- AbC/AbC-stacked ZrSSe over ZrSe2 (S, Zr and Se planes from the bottom up), stacking listed bottom to top, anions in uppercase, layers strained to a common in-plane lattice constant: optB86b-vdW (remark: not checked against measurements) valence band edge Ev relative to the vacuum above the top surface -5.663 eV, conduction-band minimum (CBM) measured from the upper-surface vacuum level -5.392 eV
- gaseous ZrH, name: zirconium monohydride: B2GP-PLYP-D3(BJ)//ωB97X-D3(BJ) (remark: this method's mean absolute error is over its lab check's limit; a ground state's spin is unsure; spin-contaminated) adiabatic electron affinity (EA_a) 0.69 eV
- ruthenium substituting for Al at the Σ11 (113)[1-10] symmetric tilt grain boundary in L1₂ Al3Sc, solute coverage 0.9 atoms/nm²: r²SCAN (remark: not checked against measurements; the solute's site lies off the boundary plane) ΔE_seg, most stable site, referenced to the like site in bulk Al3Sc (negative for binding) 0.08 eV
- glassy InGaZnO4, Ga atom (neighbours O at 1.84, 1.85 and 1.89 Å; nearest metal Zn at 2.90 Å; 1.97 Å from the defect) with the most spin in its sphere at an O vacancy holding one H (charge 0; as H on metal; the missing O was bonded to 1 In, 1 Ga and 2 Zn; nearest metals Ga at 2.0 Å, Zn at 2.2 Å, In at 2.3 Å, Zn at 2.4 Å and In at 3.5 Å): HSE06 on r2SCAN geometries (remark: not checked against measurements; a learned potential made the glass; it may ionize in a larger cell; this method's Ga and In couplings were 30 to 70% too small in two measured radicals; the isotropic part lacks core polarization; this form is never the stable one in HSE06) ⁶⁹Ga Fermi-contact hyperfine constant 3431 MHz, principal value of A(⁶⁹Ga) with the smallest magnitude 3356 MHz, intermediate-magnitude principal value of the ⁶⁹Ga hyperfine tensor 3356 MHz, principal ⁶⁹Ga hyperfine coupling constant of largest magnitude 3580 MHz
- α-cristobalite SiO2(101) slab bearing 4.9 single silanols (≡Si-OH) per square nanometer of surface, band of the Si-O stretch of OH bonded to Si (mixed with the motion of the slab's own bonds; the higher in wavenumber of 2 such; 2 modes per cell) at the reacting site after the step O-Ru(C5H5)* + HCOOH → O-Ru(O2CH)* + CpH (earlier: RuCp2 binds at O-H and loses Cp as CpH), lateral cell size 1.6 nm²: r2SCAN+rVV10 (remark: not checked against measurements; the product may have lower forms) IR intensity per cell with the field normal to the surface 85 km/mol
- single-layer WSe2, one impact of a neutral 35 eV Ar atom, at normal incidence, lateral offsets 0.51 Å from Se at the top and 1.48 Å from W 1.7 Å down from the top, surface at 0 K: PBEsol on r2SCAN geometries (remark: not checked against measurements; a longer run might end differently; one trajectory, not a mean) total-energy difference, final state (relaxed slab, departed species at rest) minus initial state (undisturbed slab, free projectile) 5.95 eV
- Mg replacing Ga near the interface of Si3N4 on the polar GaN surfaces, depth 3.2 Å in the GaN, Ga-polar (0001) face against Si3N4, interface 1: r²SCAN (remark: one site in one model; shallow levels aren't counted) stable charge state across the GaN band gap -1 e
- diamond (C), substitutional lithium (LiC), charge -2, spin 1/2, about C3v symmetry, nucleus: C with 4 C at 1.53 to 1.55 Å, 2.4 Å from the atom with the most spin, mean of 3 alike: r2SCAN on HSE06 geometries Voronoi atomic spin population ρ 0.031 electrons
- solid Fe(C8H9O2)2 (C8H9O2 has SMILES CCOC([O-])=C1C=CC=C1), molecular crystal, space group P21/c, 4 formula units per primitive cell: rev-vdW-DF2 average Fe–C bond length 2.042 Å, closest intermolecular O···H contact 2.41 Å, closest intermolecular C···H contact 2.74 Å, closest intermolecular O···C contact 3.13 Å, closest intermolecular Fe···C contact 4.28 Å
- hydroxylated monoclinic ZrO2 (-111) facet with 4.5 μ-OH groups per nm², surface Zr atom (bonded to 6 O, and to N of the adsorbate; 1.5 Å below the adsorbate-free surface's top heavy atom) beside intact adsorbed SiH(NMe2)3, surface concentration Γ = 0.75 nm⁻²: PBEsol ΔSCF on r2SCAN+rVV10 geometries (remark: its lab check passed, but had no case like this; its calibration, in a metal, may not carry over; a bond of the surface opens; less sure for a transition metal in a compound) binding energy Eb of the zirconium 3d5/2 level with respect to the vacuum level of the surface without adsorbates (calibrated to one measured line) 185.61 eV
- a-In–Ga–Zn–O with cation ratio In:Ga:Zn = 1:1:2, O atom (bonded to 2 In and 2 Zn; 3.63 Å from the defect) at two interstitial H from a split H2 (charge 0; as one H on metal and a hydroxyl; the metals nearest to either H are Zn at 1.6 Å, Zn at 2.5 Å, In at 2.6 Å, In at 2.6 Å and In at 2.8 Å): r²SCAN (remark: not checked against measurements; a learned potential made the glass; with the core hole its sign may differ) O 1s XPS binding energy shift (initial-state approximation) referenced to the mean of all O sites in the defect-free film -0.24 eV, initial-state ΔBE(O 1s) vs. the same atom without the defect 0.12 eV
- amorphous In-Zn-O with In:Zn = 1:1, Zn atom (bonded to 4 O; 3.54 Å from the defect) at interstitial H (charge -1; as a hydroxyl; nearest metals Zn at 2.5 Å, Zn at 2.5 Å, In at 2.6 Å, In at 2.9 Å and In at 3.1 Å): r²SCAN (remark: such values missed their lab check; a learned potential made the glass; it may ionize in a larger cell; metals trap two of the electrons, and in HSE06 such forms are almost never as stable as charge +1; includes a lasting rearrangement of the glass) ⁶⁷Zn quadrupole coupling C_Q (eQV_zz/h) 26.1 MHz, EFG asymmetry parameter η 0.49
- clean ZrN(100) surface after uptake of 2.4 F atoms/nm², reaction HF(g) → F(surface) + 1/2 H2(g), lateral cell area of 0.84 nm²: rev-vdW-DF2//r2SCAN+rVV10 (remark: not checked against measurements) coverage-averaged reaction energy, 0 → this coverage -2.18 eV
- vanadium carbide (VC) (#225), F at a vacancy trap on the C sublattice, F coordinated by 6 V and 12 C, vacancy formation energy included, F referenced to F2 gas and removed C to elemental C: r2SCAN+rVV10 on rescaled r2SCAN geometries (remark: not checked against measurements; run without spin, though r2SCAN would give the crystal moments) dissolution energy neglecting zero-point vibrations -3.37 eV, dissolution energy with r2SCAN zero-point correction -3.35 eV
- 4H-SiC, complex of chlorine replacing carbon and a vacant silicon site (ClC–VSi), hk configuration, Si(h) and C(k) sites, total magnetic moment 1 μ_B for q = +2 and 2 μ_B for q = +1: r²SCAN (remark: the spin is unsure; may be a broken-symmetry spin state; such values missed their lab check) E_rel (q = +2, from the q = +1 geometry) 0.25 eV, dimensionless Huang–Rhys coupling constant S for the defect relaxing in charge state +2 from its charge +1 geometry 3.9, effective vibrational quantum ħΩ at charge +2 along the generalized coordinate Q between charge states +2 and +1 52 meV, E_rel (q = +1, from the q = +2 geometry) 0.25 eV, dimensionless Huang–Rhys coupling constant S for the defect relaxing in charge state +1 from its charge +2 geometry 3.9, effective vibrational quantum ħΩ at charge +1 along the generalized coordinate Q between charge states +2 and +1 52 meV
- decomposition of SiBr3* into SiBr2* and Br* over the Mo/Si-terminated (110) facet of MoSi2 in its tetragonal phase: RPBE//rev-vdW-DF2 (remark: not checked against measurements) energy change of the surface reaction, each species adsorbed on its own -0.30 eV